Crystal	Symmetry	System	Functional	Remark	Result	expt.
orthorhombic Ca7Ni20H23	No. 65	-	DFT-r2SCAN	the magnetic order is undecided	maximum atomic magnetic moment μ_max 0.85 μ_B; μ_0M_s 0.26 T; spin polarization ratio at the Fermi energy (absolute value) 48 %; energy of the lowest non-ferromagnetic order relative to the ferromagnetic state 20 meV per magnetic atom	-
Cr3Sb	Pm-3n	-	DFT-r2SCAN	-	bulk modulus K 75 GPa	-
L10 iron platinum	No. 123	-	DFT-r2SCAN	-	ρ_calc 14.98 g/cm³; formation energy with respect to competing phases -49 meV per atom; E_coh 5.51 eV per atom; D(EF) 0.62 per eV per atom	FePt (tetraferroplatinum, P4/mmm): density 15.07 g/cm³
monoclinic Lu4O5	No. 9	-	DFT-r2SCAN	-	atomic volume 15.5 Å^3/atom	-
rhombohedral Y4InN5	No. 166	-	r2SCAN+rVV10	-	ρ_calc 6.35 g/cm³; formation energy with respect to competing phases 26 meV per atom; E_coh 6.03 eV per atom	-
cubic technetium(VI) oxide	No. 221	-	DFT-HSE06	-	atomic volume 12.7 Å^3/atom	-
monoclinic RuRhInSb4	No. 14	-	r2SCAN+rVV10	-	atomic volume 21.4 Å^3/atom	-
tetragonal Ba3WInP4	No. 140	-	DFT-r2SCAN	-	net magnetic moment μ 0.09 μB/atom	-
tetragonal V2MnIn5	No. 127	-	DFT-r2SCAN	-	net magnetic moment μ 0.00 μB/atom	-
cubic K3TmSb2	No. 206	-	DFT-r2SCAN	-	ρ_calc 3.75 g/cm³; formation energy with respect to competing phases 43 meV per atom	-
InGe3N5	Cc	-	DFT-r2SCAN	-	ρ_calc 5.58 g/cm³; formation energy with respect to competing phases 193 meV per atom; E_coh 4.18 eV per atom	-
monoclinic LaScC2	No. 12	non-spin-polarized	r2SCAN+rVV10	-	ρ_calc 5.03 g/cm³; E_coh 6.35 eV per atom; D(EF) 0.185 per eV per atom	-